Computed values

| compound | space group | case | theory | remark | result | measured |
|---|---|---|---|---|---|---|
| AuSi2N3 | Cmc21 | (100) biaxial strain, ε = +2.4% | GGA-PBEsol | - | conduction-band effective mass 1.12 m0 | - |
| BaO | P4/nmm | - | PET-MAD-S 1.6+D3(BJ) (machine-learned potential) | - | mean atomic volume 20 Å^3/atom | - |
| CsRbSnBr6 | F-43m | - | PBE+D3(BJ) | - | conduction-band effective mass 0.33 m0 | - |
| Hf5Al2C3 | R-3m | - | PET-OMat-S (machine-learned potential) | - | mean atomic volume 16 Å^3/atom | - |
| K2PdF4 | P4/mmm | - | HSE06@PBE | - | computed minimum direct energy gap 3.377 eV | - |
| KNbO3 | Pm-3m | uniaxial strain ∥ [111]: -2.4% | MACE-MPA-0 (machine-learned potential) | - | elastic strain energy 5.265 meV atom⁻¹; uniaxial stress (tension positive) -5.237 GPa | - |
| Ga2AlPAs2 | I-4m2 | - | GGA-PBEsol | - | a 3.954 Å; c-axis lattice parameter 16.78 Å; calculated density 4.395 g/cm3; avg. NN distance rNN 2.412 Å; distance from phosphorus to the closest atom in its first coordination shell 2.380 Å; maximum first-shell bond length around phosphorus 2.380 Å | - |
| Sn5MgO6 | P4mm | +0.75% biaxial strain in the (001) plane | rev-vdW-DF2 | - | mean atomic volume 18 Å^3/atom | - |
| Mo6RuNi | Pm-3 | -3% uniaxial strain along [001] | GGA-PBEsol | - | density of states N(E) averaged over approximately EF ± 0.2 eV 1.251 states/eV per atom; elastic strain energy 18.81 meV atom⁻¹; uniaxial stress (tension positive) -14.01 GPa | - |
| HfZr3Se8 | Pmmm | - | GGA-PBEsol | doubtful | density of states N(E) averaged over approximately EF ± 0.4 eV 0.416 states/eV per atom | - |
| luzonite-type InGa3P4 | P-43m | - | GGA-PBEsol | - | mean atomic volume 21 Å^3/atom | - |
| Au2In | P63/mmc | - | r²SCAN | doubtful: it includes the strain energy of another functional's geometry | ΔEf -0.1 eV atom⁻¹ | - |
| Hf3NbS8 | P2/m | uniaxial strain ∥ [010]: +1.5% | PBE+D3(BJ) | - | elastic strain energy 1.967 meV atom⁻¹; uniaxial stress (tension positive) 2.076 GPa | - |
| PtInSn | F-43m | - | GGA-PBEsol | - | K0 107 GPa | - |
| NaInClI | P4/mmm | - | PET-MAD-S 1.6 (machine-learned potential) | - | K0 18 GPa | - |
| Sb2Ga2PAs3 | Pm | - | GGA-PBEsol | - | K0 35 GPa | - |
| Li2RhGaO4 | P-3m1 | - | r²SCAN | - | mean atomic volume 11 Å^3/atom | - |
| CoPd | R-3m | under biaxial strain of +1.5% in the (10-10) plane, other dimensions fixed | GGA-PBE | - | net magnetic moment μ 1.1 Bohr magnetons per atom | unstrained CoPd (phase not stated): saturation moment per atom = 1.16 μB |
| Y2HfSiO7 | Cm | uniaxial strain ∥ [001]: -0.5% | DFT-LDA | doubtful | hole eff. mass (directional harmonic avg.) 1.614 m0 | - |
| CsPbF2I | Pmmm | - | HSE06@PBE | - | computed minimum direct energy gap 3.894 eV | - |
| CdSnO3 | R32 | (0001) biaxial strain, ε = +1.5% | r²SCAN | doubtful | hole eff. mass (directional harmonic avg.) 1.869 m0 | - |
| Cd4Hg2SSe5 | P3m1 | - | DFT-LDA | - | ΔEf -0.4 eV atom⁻¹ | - |
| InGaSe3 | P63/mmc | - | PET-OMat-S (machine-learned potential) | - | second-order elastic constant C44 22.90 GPa; Voigt-Reuss-Hill Poisson ratio ν_VRH 0.366; longitudinal sound velocity vl (polycrystalline) 3.670 km s⁻¹; polycrystalline shear wave velocity 1.688 km s⁻¹; Debye temperature from elastic constants 191.4 K | - |
| Sb2CO5 | Imm2 | at p = 4.5 GPa | DFT-LDA | doubtful | hole eff. mass (directional harmonic avg.) 1.152 m0 | - |